First-principles data

## OH-terminated m-HfO2(-111) (terminal OH: 2.3 nm⁻², bridging OH: 2.3 nm⁻²), surface O atom (bonded to H and Hf, and to Hf of the adsorbate; accepting an H bond from O; 0.1 Å above the adsorbate-free surface's top heavy atom) beside intact adsorbed Hf(OiPr)4, coverage 0.57 per nm²
r2SCAN on r2SCAN+rVV10 geometries results
ground-state QTAIM charge of O: -1.31 e
final-state partial charge on O from Bader analysis, including the charge of the core hole: -0.84 e

## amorphous SiO2 (OSiMe3: 2.1 nm⁻², OH: 2.1 nm⁻²), surface O atom (bonded to H and Si, and to Hf of the adsorbate; donating an H bond to O; 3.8 Å below the adsorbate-free surface's top heavy atom) beside reacted Hf(OMe)4 (turned into C4H13HfO4 (with H from the slab, on O)), coverage 0.69 per nm²
r2SCAN on r2SCAN+rVV10 geometries results
remark: one small patch, and a learned potential made the glass; the surface is metastable, as it has a lower form; other products may be lower
ground-state QTAIM charge of O: -1.47 e
final-state partial charge on O from Bader analysis, including the charge of the core hole: -0.88 e

## MgO [Fm-3m], B on Mg's site next to Sc on Mg's site, charge +2, atom: O with 1 B at 1.41 Å and 4 Mg at 2.18 to 2.25 Å, 1.4 Å from the defect
DFT (r2SCAN) results
O Bader charge q (ground state): -1.66 e
Bader charge difference Δq of O (defective minus pristine crystal): 0.01 e

## amorphous Si2N2O with 1.7 NH2, 3.4 OH and 3.4 NH per nm², O atom (bonded to N of the surface) of reacted O2 (split into O (on N) and O (on Si)), coverage 0.85 per nm²
r2SCAN on r2SCAN+rVV10 geometries results
remark: one small patch, and a learned potential made the glass; the surface is metastable, as it has a lower form; other products may be lower; less sure, as electrons probably drifted into a level that the hole pulls down
final-state partial charge on O from Bader analysis, including the charge of the core hole: -0.27 e
Bader electrons gained by the adsorbate upon core-hole creation (overestimates the charge transfer): 0.83

## NH2/NH-terminated β-Si3N4(0001) with 6.0 NH2 nm⁻² and 6.0 NH nm⁻², O atom (in a molecule with no bond to the surface; bonded to H and C; accepting an H bond from N, donating an H bond to N) of intact adsorbed tBuCOOH, coverage 0.67 per nm²
r2SCAN on r2SCAN+rVV10 geometries results
ground-state QTAIM charge of O: -1.25 e
final-state partial charge on O from Bader analysis, including the charge of the core hole: -0.73 e
Bader electrons gained by the adsorbate upon core-hole creation (overestimates the charge transfer): 0.15

## hexagonal La2O3, Hf–Zr defect pair (Hf_La–Zr_La), charge +2, on the O site with 4 La at 2.37 to 2.45 Å
DFT (r2SCAN) results
average partial charge from Bader analysis of 2 oxygen atoms 3.9 Å away from the defect center: -1.41 e
Bader charge on a single O atom at 4.0 Å from the defect centre: -1.41 e
Bader charge on a single La atom at 4.0 Å from the defect centre: 2.10 e
Bader charge on a single O atom at 4.3 Å from the defect centre: -1.41 e
average partial charge from Bader analysis of 2 lanthanum atoms 5.4 Å away from the defect center: 2.09 e

## adsorbate-free Ta(110), O atom (bonded to 3 Ta of the surface) of reacted CO2 (split into CO (on Ta) and O (on Ta)), coverage 0.81 per nm²
r2SCAN on r2SCAN+rVV10 geometries results
remark: other products may be lower
ground-state QTAIM charge of O: -1.24 e
final-state partial charge on O from Bader analysis, including the charge of the core hole: -0.81 e
Bader electrons gained by the adsorbate upon core-hole creation (overestimates the charge transfer): 0.56

## amorphous InGaZnO4 with 6.9 OH per nm², surface O atom (bonded to Ga and In, and to Ga of the adsorbate; 0.4 Å below the adsorbate-free surface's top heavy atom; one of 2 alike) beside the adsorbed product of the step O-H* + O-GaMe2* → (O)2GaMe* + CH4 (earlier: GaMe3 binds at O-H and loses Me as CH4), coverage 0.86 per nm²
r2SCAN on r2SCAN+rVV10 geometries results
remark: one small patch, and a learned potential made the glass; the surface is metastable, as it has a lower form; the product may have lower forms
ground-state QTAIM charge of O: -1.23 e
final-state partial charge on O from Bader analysis, including the charge of the core hole: -0.76 e
CLS_max − CLS_min for O 1s over like atoms (initial state): 0.07 eV